Simulation summary

* BiSb3O6 in P1: rev-vdW-DF2 formation energy -1.35 eV per atom
* Na1 Pd2 Si2 in I4/mmm: r²SCAN formation energy -0.49 eV per atom